Relaxed structures from a DFT study of SiHI2 adsorbed on Ni/Si-terminated NiSi(111) precovered with 7.8 Ni per nm²

They can include metastable forms and reference structures, such as a clean host or a free molecule. Learned potentials proposed many of the starting structures, and made any amorphous part.

A slab (HI2Ni51Si49), relaxed in rev-vdW-DF2 with the first 51 atoms held:
103
Lattice="12.2077 0 0 -3.6401 9.4845 0 0 0 25" pbc="T T F"
Si 10.925 0.632 6
Si 5.643 3.794 6
Si 0.36 6.955 6
Ni 10.224 2.833 6.214
Ni 4.942 5.995 6.214
Ni -0.341 9.156 6.214
Si 5.426 0.475 6.349
Si 0.144 3.637 6.349
Si 7.069 6.798 6.349
Si 1.746 1.488 6.425
Si 8.671 4.65 6.425
Si 3.389 7.811 6.425
Ni 3.874 2.291 6.56
Ni -1.409 5.453 6.56
Ni 5.516 8.614 6.56
Si 8.455 1.331 6.774
Si 3.172 4.492 6.774
Si -2.11 7.654 6.774
Ni 6.365 2.25 7.511
Ni 1.083 5.412 7.511
Ni 8.008 8.573 7.511
Ni -0.119 1.743 7.78
Ni 6.806 4.905 7.78
Ni 1.523 8.066 7.78
Si 9.998 2.662 8.517
Si 4.716 5.824 8.517
Si -0.567 8.985 8.517
Ni 2.372 1.702 8.731
Ni 9.297 4.863 8.731
Ni 4.015 8.025 8.731
Si 6.102 0.357 8.942
Si 4.499 2.505 8.866
Si 0.82 3.518 8.942
Si -0.783 5.667 8.866
Si 7.745 6.68 8.942
Si 6.142 8.828 8.866
Ni 8.229 1.16 9.077
Ni 2.947 4.321 9.077
Ni -2.336 7.483 9.077
Si 0.603 0.2 9.291
Si 7.528 3.361 9.291
Si 2.246 6.522 9.291
Ni 10.721 1.119 10.028
Ni 5.438 4.28 10.028
Ni 0.156 7.441 10.028
Ni 4.236 0.612 10.296
Ni -1.046 3.773 10.296
Ni 5.879 6.934 10.296
Si 2.147 1.531 11.033
Si 9.072 4.692 11.033
Si 3.789 7.854 11.033
Ni 6.742 0.581 11.215
Ni 8.377 6.902 11.23
Ni 1.432 3.737 11.255
Si 8.869 1.368 11.434
Si 5.218 2.383 11.425
Si 3.57 4.535 11.415
Si -0.076 5.552 11.408
Si -1.699 7.707 11.433
Si 6.858 8.709 11.438
Ni 0.408 0.045 11.634
Ni 7.333 3.209 11.628
Ni 2.052 6.372 11.619
Si -0.367 2.232 11.807
Si 6.591 5.403 11.783
Si 1.3 8.57 11.776
Ni 9.753 3.136 12.59
Ni 4.475 6.294 12.613
Ni 3.35 2.564 12.725
Ni -1.922 5.713 12.727
Ni 4.989 8.873 12.742
Ni -0.817 9.465 12.657
Si 6.507 0.292 13.509
Si 1.181 3.408 13.548
Si 8.089 6.639 13.527
Ni 0.543 5.616 13.64
Ni 5.793 2.504 13.677
Ni 7.408 8.841 13.712
Si 4.3 4.238 13.94
Si 9.534 1.065 14.035
Ni -0.546 1.915 14.014
Ni 6.42 5.073 13.981
Si -0.953 7.354 13.957
Ni 1.167 8.189 13.989
Si 0.918 0.177 14.148
Si 7.867 3.296 14.108
Si 2.619 6.45 14.064
Si 4.209 1.039 14.349
Si -1.112 4.202 14.402
Si 5.804 7.353 14.413
Ni 9.029 5.102 14.815
Ni 2.148 1.914 14.858
Ni 3.733 8.251 14.892
Ni 2.368 4.444 15.15
Ni -2.845 7.613 15.08
Ni 7.628 1.316 15.209
Ni 9.657 2.81 15.402
Ni -0.778 9.083 15.392
Ni 4.406 5.901 15.456
Si 0.937 7.94 16.349
H -0.445 9.017 16.909
I 3.434 9.378 17.228
I 3.551 4.435 17.364

A slab (HI2Ni51Si49), relaxed in rev-vdW-DF2 with the first 51 atoms held:
103
Lattice="12.2077 0 0 -3.6401 9.4845 0 0 0 25" pbc="T T F"
Si 10.925 0.632 6
Si 5.643 3.794 6
Si 0.36 6.955 6
Ni 10.224 2.833 6.214
Ni 4.942 5.995 6.214
Ni -0.341 9.156 6.214
Si 5.426 0.475 6.349
Si 0.144 3.637 6.349
Si 7.069 6.798 6.349
Si 1.746 1.488 6.425
Si 8.671 4.65 6.425
Si 3.389 7.811 6.425
Ni 3.874 2.291 6.56
Ni -1.409 5.453 6.56
Ni 5.516 8.614 6.56
Si 8.455 1.331 6.774
Si 3.172 4.492 6.774
Si -2.11 7.654 6.774
Ni 6.365 2.25 7.511
Ni 1.083 5.412 7.511
Ni 8.008 8.573 7.511
Ni -0.119 1.743 7.78
Ni 6.806 4.905 7.78
Ni 1.523 8.066 7.78
Si 9.998 2.662 8.517
Si 4.716 5.824 8.517
Si -0.567 8.985 8.517
Ni 2.372 1.702 8.731
Ni 9.297 4.863 8.731
Ni 4.015 8.025 8.731
Si 6.102 0.357 8.942
Si 4.499 2.505 8.866
Si 0.82 3.518 8.942
Si -0.783 5.667 8.866
Si 7.745 6.68 8.942
Si 6.142 8.828 8.866
Ni 8.229 1.16 9.077
Ni 2.947 4.321 9.077
Ni -2.336 7.483 9.077
Si 0.603 0.2 9.291
Si 7.528 3.361 9.291
Si 2.246 6.522 9.291
Ni 10.721 1.119 10.028
Ni 5.438 4.28 10.028
Ni 0.156 7.441 10.028
Ni 4.236 0.612 10.296
Ni -1.046 3.773 10.296
Ni 5.879 6.934 10.296
Si 2.147 1.531 11.033
Si 9.072 4.692 11.033
Si 3.789 7.854 11.033
Ni 1.451 3.741 11.23
Ni 8.385 6.904 11.216
Ni 6.715 0.576 11.254
Si 8.853 1.374 11.415
Si 5.207 2.391 11.408
Si 3.584 4.546 11.433
Si -0.068 5.548 11.438
Si -1.696 7.691 11.434
Si 6.861 8.706 11.426
Ni 0.408 0.047 11.628
Ni 7.335 3.21 11.618
Ni 2.05 6.368 11.634
Si -0.334 2.242 11.783
Si 6.582 5.409 11.776
Si 1.276 8.556 11.807
Ni 9.757 3.133 12.615
Ni -0.812 9.46 12.589
Ni 3.36 2.553 12.727
Ni -1.936 5.712 12.743
Ni 4.466 6.304 12.656
Ni 4.993 8.887 12.724
Si 6.463 0.249 13.546
Si 1.163 3.478 13.526
Si 8.149 6.615 13.509
Ni 5.824 2.456 13.639
Ni 0.482 5.68 13.712
Ni 7.435 8.828 13.678
Si 9.581 1.076 13.942
Ni -0.506 1.912 13.98
Si 4.328 4.194 13.959
Ni 6.449 5.029 13.989
Si -1.031 7.389 14.035
Ni 1.097 8.239 14.014
Si 0.942 0.136 14.108
Si 7.9 3.29 14.062
Si 2.56 6.502 14.148
Si 5.85 7.364 14.347
Si 4.17 1.042 14.401
Si -1.121 4.193 14.414
Ni 2.104 1.943 14.815
Ni 9.014 5.09 14.893
Ni 3.789 8.239 14.857
Ni 2.436 4.453 15.08
Ni 7.649 1.285 15.151
Ni 9.27 7.641 15.21
Ni 4.503 5.924 15.392
Ni -0.909 9.134 15.402
Ni 9.688 2.741 15.455
Si 6.214 4.777 16.35
H 4.839 5.862 16.908
I 8.711 6.219 17.229
I 8.83 1.283 17.366

A slab (HI2Ni51Si49), relaxed in rev-vdW-DF2 with the first 51 atoms held:
103
Lattice="12.2077 0 0 -3.6401 9.4845 0 0 0 25" pbc="T T F"
Si 10.925 0.632 6
Si 5.643 3.794 6
Si 0.36 6.955 6
Ni 10.224 2.833 6.214
Ni 4.942 5.995 6.214
Ni -0.341 9.156 6.214
Si 5.426 0.475 6.349
Si 0.144 3.637 6.349
Si 7.069 6.798 6.349
Si 1.746 1.488 6.425
Si 8.671 4.65 6.425
Si 3.389 7.811 6.425
Ni 3.874 2.291 6.56
Ni -1.409 5.453 6.56
Ni 5.516 8.614 6.56
Si 8.455 1.331 6.774
Si 3.172 4.492 6.774
Si -2.11 7.654 6.774
Ni 6.365 2.25 7.511
Ni 1.083 5.412 7.511
Ni 8.008 8.573 7.511
Ni -0.119 1.743 7.78
Ni 6.806 4.905 7.78
Ni 1.523 8.066 7.78
Si 9.998 2.662 8.517
Si 4.716 5.824 8.517
Si -0.567 8.985 8.517
Ni 2.372 1.702 8.731
Ni 9.297 4.863 8.731
Ni 4.015 8.025 8.731
Si 6.102 0.357 8.942
Si 4.499 2.505 8.866
Si 0.82 3.518 8.942
Si -0.783 5.667 8.866
Si 7.745 6.68 8.942
Si 6.142 8.828 8.866
Ni 8.229 1.16 9.077
Ni 2.947 4.321 9.077
Ni -2.336 7.483 9.077
Si 0.603 0.2 9.291
Si 7.528 3.361 9.291
Si 2.246 6.522 9.291
Ni 10.721 1.119 10.028
Ni 5.438 4.28 10.028
Ni 0.156 7.441 10.028
Ni 4.236 0.612 10.296
Ni -1.046 3.773 10.296
Ni 5.879 6.934 10.296
Si 2.147 1.531 11.033
Si 9.072 4.692 11.033
Si 3.789 7.854 11.033
Ni 6.728 0.577 11.247
Ni 8.389 6.903 11.217
Ni 1.436 3.737 11.271
Si 5.205 2.386 11.396
Si 3.565 4.55 11.41
Si -0.055 5.551 11.415
Si 6.861 8.71 11.412
Si 8.868 1.352 11.458
Si -1.681 7.69 11.455
Ni 0.413 0.027 11.62
Ni 7.337 3.201 11.603
Ni 2.055 6.376 11.636
Si -0.355 2.23 11.806
Si 6.594 5.401 11.773
Si 1.285 8.56 11.794
Ni 9.756 3.132 12.568
Ni 4.491 6.299 12.616
Ni -0.816 9.467 12.613
Ni 3.346 2.551 12.73
Ni -1.897 5.713 12.716
Ni 5.01 8.87 12.715
Si 6.493 0.277 13.546
Si 8.12 6.621 13.486
Ni 5.796 2.48 13.609
Si 1.217 3.419 13.595
Ni 0.559 5.598 13.672
Ni 7.428 8.829 13.671
Si 4.352 4.237 13.854
Ni -0.568 1.873 13.99
Si 7.89 3.292 14.033
Ni 6.469 5.069 13.968
Ni 1.148 8.183 13.988
Si 0.931 0.138 14.065
Si -0.94 7.248 14.123
Si 9.501 0.936 14.2
Si 2.593 6.421 14.185
Si 4.202 0.979 14.33
Si -1.102 4.149 14.365
Si 5.883 7.377 14.436
Ni 9.055 5.091 14.787
Ni 3.798 8.247 14.83
Ni 2.143 1.867 14.859
Ni -2.903 7.6 15.092
Ni 7.522 1.391 15.248
Ni 2.608 4.336 15.312
Ni 4.501 5.906 15.323
Ni -0.894 9.066 15.338
Ni 9.638 2.795 15.37
Si 4.35 4.376 16.871
I 1.857 2.733 17.209
I 5.969 2.311 17.269
H 4.258 4.652 18.343
